formula & system & theory & remark & nearest-neighbour Mo-Mo distance of the antisite atom [Å] & minimum Mo-Si distance from the antisite atom [Å] & minimum Mo-Ti distance from the antisite atom [Å] & minimum Mo-N distance from the antisite atom [Å] & Mo-antisite Bader charge [e] & Hirshfeld magnetic moment of the Mo antisite [μ_B] \\
\hline
Mo substituting for Si at the coincidence interface of tetragonal MoSi2(110) with Ti-terminated TiN(111) & most stable site, one antisite atom per 0.71 nm², matched at 4:9 surface cells, rotated by 0.1°, TiN strained by 0.9% and 0.6% & r2SCAN & an idealized interface, with no sites tried inside the TiN & 2.60 & 2.61 & 2.66 & 3.38 & -0.14 & 0.00 \\